r2SCAN+D3(BJ) run on ordered SnS0.5Se1.5 (Cm), ordered Cm structure with 46% unlike-atom pairs finished: configurational energy relative to the ordered Cm structure containing 50% unlike pairs = 0.107 meV atom⁻¹